Within PBEsol+DMFT at 600 K with a fixed double counting, Fe2IrPt (I4/mmm, no. 139) (double counting: fixed, kelvin: 600) is found to have a relative DMFT spectral weight of the magnetic ions at the poorer gap edge (taken as 0 for no gap or a gap set by a wide band) of 0.0 %.

Within PBEsol+DMFT at 600 K, ε-Fe2N (double counting: following, kelvin: 600) is found to have a relative DMFT spectral weight of the magnetic ions at the poorer gap edge (taken as 0 for no gap or a gap set by a wide band) of 0.0 %.

Within PBEsol+DMFT at 600 K, BrOV (P4/mmm, no. 123) (double counting: following, kelvin: 600) is found to have a relative DMFT spectral weight of the magnetic ions at the poorer gap edge (taken as 0 for no gap or a gap set by a wide band) of 0.0 %.

KMn2PSe (I4mm, no. 107) (double counting: following, kelvin: 600) was studied in PBEsol+DMFT at 600 K, where its relative DMFT spectral weight of the magnetic ions at the poorer gap edge (taken as 0 for no gap or a gap set by a wide band) equals 47 %.

FeN (F-43m) (double counting: following, kelvin: 600) was studied in PBEsol+DMFT at 600 K, where its relative DMFT spectral weight of the magnetic ions at the poorer gap edge (taken as 0 for no gap or a gap set by a wide band) equals 58 %.

Within PBEsol+DMFT at 600 K, Rb2CrSe2 (Ibam) (double counting: following, kelvin: 600) is found to have a relative DMFT spectral weight of the magnetic ions at the poorer gap edge (taken as 0 for no gap or a gap set by a wide band) of 0.0 %.

C15 Fe2Sc (double counting: fixed, kelvin: 600) was studied in PBEsol+DMFT at 600 K with a fixed double counting, where its relative DMFT spectral weight of the magnetic ions at the poorer gap edge (taken as 0 for no gap or a gap set by a wide band) equals 0.0 %.

Within PBEsol+DMFT at 600 K with a fixed double counting, Cr2AlC MAX phase (P63/mmc) (double counting: fixed, kelvin: 600) is found to have a relative DMFT spectral weight of the magnetic ions at the poorer gap edge (taken as 0 for no gap or a gap set by a wide band) of 0.0 %.